rhombohedral KNaSr₂Cl₆ [R3]; r2SCAN; theoretical Eg^dir: 6.037 eV
trigonal Hg₃Zn₅S₆Te₂ [P3m1]; HSE06; theoretical Eg^dir: 0.614 eV; directionally averaged hole effective mass (harmonic mean): 0.313 m₀